DFT results

formula	symmetry	system	method	remark	relative decrease in lattice thermal conductivity κL at room temperature [%]	added lattice thermal resistivity Δ(1/κL) at room temperature [m K/kW]
zinc-blende AlAs	-	Ge_{As}, charge state -1, free-carrier scattering neglected, defect concentration 1 × 10²⁰ cm⁻³	r2SCAN + T-matrix and Boltzmann transport	this method missed its lab check on dopants that give free carriers; the defect's scattering is probably a little low; the change in the bonds probably reaches beyond the atoms calculated	17	2.1
wurtzite AlN	P6₃mc, hexagonal	Zr_{Al}, +1 charge state, 1 × 10²⁰ defects per cm³, excluding scattering by free carriers, isotropic average	PBEsol (partly with r2SCAN force constants) + T-matrix and Boltzmann transport	the same calculation in r2SCAN missed its lab check on dopants that give free carriers; the defect's scattering is probably a little low	59	4.6
corundum (Al₂O₃)	-	As_{Al}, off-centre As configuration, q = -2, n_def = 1 × 10^20 cm^-3, phonon–electron scattering omitted, directional avg.	r2SCAN + T-matrix and Boltzmann transport	this method missed its lab check on dopants that give free carriers; the defect's scattering is probably a little low	35	14
rock-salt MgO	-	Znᵢ, charge state +2, free-carrier scattering neglected, defect concentration 1 × 10²⁰ cm⁻³	PBEsol (partly with r2SCAN force constants) + T-matrix and Boltzmann transport	the same calculation in r2SCAN missed its lab check on dopants that give free carriers; the defect's scattering is probably a little low	43	14
rhombohedral zinc indium gallium oxide ZnInGaO₄	R3m, rhombohedral	Liᵢ, ordered host, defect charge +1, defect density 1E20/cm³, carrier scattering of phonons omitted, direction-averaged	r2SCAN + T-matrix and Boltzmann transport	this method missed its lab check on dopants that give free carriers; the defect's scattering is probably a little low; the real, disordered material conducts heat much less well; probably a little high, from the phonon mesh	13	5.9
diamond cubic Si	Fd-3m	Nb on Si's site, charge +1, Nb relaxed off the site, no free-carrier scattering, 1e20 defects/cm³	HSE06 (partly with r2SCAN force constants) + T-matrix and Boltzmann transport	the same calculation in r2SCAN missed its lab check on dopants that give free carriers; from a small supercell, whose images affect the defect strongly	61	9.0
wurtzite GaN	P63mc	interstitial Zn, charge +2, no free-carrier scattering, 1e20 defects/cm³, averaged over directions	PBEsol (partly with r2SCAN force constants) + T-matrix and Boltzmann transport	the same calculation in r2SCAN missed its lab check on dopants that give free carriers; the defect's scattering is probably a little low	58	6.2
BN	F-43m	interstitial Li, charge +1, no free-carrier scattering, 1e20 defects/cm³	HSE06 (partly with r2SCAN force constants) + T-matrix and Boltzmann transport	the same calculation in r2SCAN missed its lab check on dopants that give free carriers; the defect's scattering is probably a little low	24	0.35
zinc-blende BP	F-43m	interstitial Li, charge +1, no free-carrier scattering, 1e20 defects/cm³	PBEsol (partly with r2SCAN force constants) + T-matrix and Boltzmann transport	the same calculation in r2SCAN missed its lab check on dopants that give free carriers	24	0.63
4H-SiC	-	Fᵢ, 4H phase, 1 × 10^20 cm^-3 of defects with charge -1, ignoring scattering by free carriers, mean over crystal directions	PBEsol (partly with r2SCAN force constants) + T-matrix and Boltzmann transport	the same calculation in r2SCAN missed its lab check on dopants that give free carriers; the defect's scattering is probably a little low; from a small supercell, whose images affect the defect strongly	32	1.1
wurtzite ZnO	P6₃mc, hexagonal	P_{O}, defect conc. 1E20/cm³, zero charge, 1 unpaired e⁻, directional avg.	r2SCAN + T-matrix and Boltzmann transport	this method missed its lab check; leaves out scattering by the defect's spin or reorientation; the change in the bonds probably reaches beyond the atoms calculated	41	14
zinc-blende AlP	F-43m	Sn on P's site, charge -1, no free-carrier scattering, 1e20 defects/cm³	HSE06 (partly with r2SCAN force constants) + T-matrix and Boltzmann transport	the same calculation in r2SCAN missed its lab check on dopants that give free carriers; the defect's scattering is probably a little low	60	14
α-Ga2O3	R-3c	Sb on Ga's site, neutral, 1e20 defects/cm³, averaged over directions	PBEsol (partly with r2SCAN force constants) + T-matrix and Boltzmann transport	the same calculation in r2SCAN missed its lab check	15	11
zinc-blende InAs	F-43m	F on As's site, neutral, F relaxed off the site, like an interstitial beside a vacancy, 1e20 defects/cm³	HSE06 (partly with r2SCAN force constants) + T-matrix and Boltzmann transport	the same calculation in r2SCAN missed its lab check; rough, as a distortion around the defect is nearly unstable	62	61
3C-GaP	-	vacant P lattice site, charge state +1, free-carrier scattering neglected, defect concentration 1 × 10²⁰ cm⁻³	PBEsol (partly with r2SCAN force constants) + T-matrix and Boltzmann transport	the same calculation in r2SCAN missed its lab check on dopants that give free carriers; the defect's scattering is probably a little low; a lower structure may have been missed; this charge state may not be the stable one; rough, as an atom is too loosely held to be harmonic	79	40
AlSb	F-43m	N on Sb's site, neutral, 1e20 defects/cm³	HSE06 (partly with r2SCAN force constants) + T-matrix and Boltzmann transport	the same calculation in r2SCAN missed its lab check	60	22
bixbyite In₂O₃	Ia3̄, cubic	vacant O lattice site, charge state +2, free-carrier scattering neglected, defect concentration 1 × 10²⁰ cm⁻³	HSE06 (partly with r2SCAN force constants) + T-matrix and Boltzmann transport	the same calculation in r2SCAN missed its lab check on dopants that give free carriers; the defect's scattering is probably a little low; the change in the bonds probably reaches beyond the atoms calculated; a lower structure may have been missed; this charge state may not be the stable one	13	11
zinc-blende GaAs	F-43m	W on Ga's site, charge +1, 2 unpaired electrons, no free-carrier scattering, 1e20 defects/cm³	PBEsol (partly with r2SCAN force constants) + T-matrix and Boltzmann transport	the same calculation in r2SCAN missed its lab check on dopants that give free carriers; the defect's scattering is probably a little low; leaves out scattering by the defect's spin or reorientation	41	20
diamond-cubic Ge	Fd3̄m, cubic	W_{Ge}, charge q = 0, 2S = 2, n_def = 1×10²⁰ cm⁻³	HSE06 (partly with r2SCAN force constants) + T-matrix and Boltzmann transport	the same calculation in r2SCAN missed its lab check; leaves out scattering by the defect's spin or reorientation; from a small supercell, whose images affect the defect strongly	42	11
zinc-blende InP	F4̄3m, cubic	Liᵢ, charge state +1, free-carrier scattering neglected, defect concentration 1 × 10²⁰ cm⁻³	HSE06 (partly with r2SCAN force constants) + T-matrix and Boltzmann transport	the same calculation in r2SCAN missed its lab check on dopants that give free carriers; the defect's scattering is probably a little low	32	6.7
cubic C	Fd3̄m, cubic	Pt_{C}, 1 × 10^20 defects per cm^3, each with charge -1 and 3 unpaired electrons, no phonon scattering by free carriers	HSE06 (partly with r2SCAN force constants) + T-matrix and Boltzmann transport	the same calculation in r2SCAN missed its lab check on dopants that give free carriers; leaves out scattering by the defect's spin or reorientation; from a small supercell, whose images affect the defect strongly	82	1.7
monoclinic HfO₂	P2₁/c, monoclinic	La_{Hf}, -1 charge state, 1 × 10²⁰ defects per cm³, excluding scattering by free carriers, isotropic average	PBEsol (partly with r2SCAN force constants) + T-matrix and Boltzmann transport	the same calculation in r2SCAN missed its lab check on dopants that give free carriers; the defect's scattering is probably a little low; the host's anharmonic force constants fit less well than usual	15	14
wurtzite InN	P6₃mc, hexagonal	As_{In}, +2 charge state, 1 × 10²⁰ defects per cm³, excluding scattering by free carriers, isotropic average	PBEsol (partly with r2SCAN force constants) + T-matrix and Boltzmann transport	the same calculation in r2SCAN missed its lab check on dopants that give free carriers; the defect's scattering is probably a little low; the host's gap nearly or wholly closes in this functional	45	7.4
zinc-blende GeSi	F-43m	Ru on Ge's site, ordered model, neutral, 1e20 defects/cm³	PBEsol (partly with r2SCAN force constants) + T-matrix and Boltzmann transport	the same calculation in r2SCAN missed its lab check; from a small supercell, whose images affect the defect strongly; the real, disordered material conducts heat much less well	37	5.4